DFT results

formula	space group	theory	result
scheelite-type NaO₄Tc	-	r²SCAN, of the electrons alone, at long wavelengths	refr. index 1.747; optical birefringence 0.069
CaN₆	Ccce	r²SCAN, of the electrons alone, at long wavelengths	refr. index 1.700; optical birefringence 0.461
Li2MgSiO4	I-4	HSE06, of the electrons alone, at long wavelengths	refr. index 1.593; optical birefringence 0.012
Br₂HfO	Immm	r²SCAN, of the electrons alone, at long wavelengths	refr. index 1.975; optical birefringence 0.249
Ba₃O₇Ti₂	Fmm2	r²SCAN, of the electrons alone	refr. index 2.208; optical birefringence 0.045
O₆RbSe₂Y	Pnma	r²SCAN, of the electrons alone, at long wavelengths	refr. index 1.713; optical birefringence 0.106
CsO₃Sb	R3̄	r²SCAN, of the electrons alone, at long wavelengths	refr. index 1.728; optical birefringence 0.108
FO₂V	P1	r²SCAN, of the electrons alone, at long wavelengths	refr. index 2.141; optical birefringence 0.409
AuNaSe	Pmma	r²SCAN, of the electrons alone	refr. index 2.384
CsCdF3	P63/mmc	r²SCAN, of the electrons alone, at long wavelengths	refr. index 1.502; optical birefringence 0.030
Sc3Al2C2O2N	R-3m	r²SCAN, of the electrons alone, at long wavelengths	refr. index 2.875; optical birefringence 0.291
NaGaS2	I-42d	r²SCAN, of the electrons alone, at long wavelengths	refr. index 2.068; optical birefringence 0.000
KNa₂O₄P	I4̄2m	r²SCAN, of the electrons alone, at long wavelengths	refr. index 1.516; optical birefringence 0.012
CaNO₂Ta	Pmc2₁	r²SCAN, of the electrons alone, at long wavelengths	refr. index 2.472; optical birefringence 0.429
LiZnInS2	R3m	r²SCAN, of the electrons alone	refr. index 2.506; optical birefringence 0.035
AcAlO₄Sr	I4mm	r²SCAN, of the electrons alone, at long wavelengths	refr. index 1.966; optical birefringence 0.000
H₆LiRuY	F4̄3m	r²SCAN, of the electrons alone, at long wavelengths	refr. index 2.261; optical birefringence 0.000
CaZrN2	I41/amd	r²SCAN, of the electrons alone, at long wavelengths	refr. index 3.122; optical birefringence 0.352
CCdO₆Re	P1̄	r²SCAN, of the electrons alone, at long wavelengths	refr. index 1.698; optical birefringence 0.129
Cl₂Hg₃Se₂	I2₁3	r²SCAN, of the electrons alone, at long wavelengths	refr. index 2.306; optical birefringence 0.000
C₄O₅Zr	P4/m	r²SCAN, of the electrons alone, at long wavelengths	refr. index 1.876; optical birefringence 0.225
LaOI	P4/nmm	r²SCAN, of the electrons alone, at long wavelengths	refr. index 2.068; optical birefringence 0.168
huntite-type Al₃B₄O₁₂Tm	-	r²SCAN, of the electrons alone, at long wavelengths	refr. index 1.751; optical birefringence 0.072
F₁₅PrZr₃	R3m	r²SCAN, of the electrons alone, at long wavelengths	refr. index 1.560; optical birefringence 0.001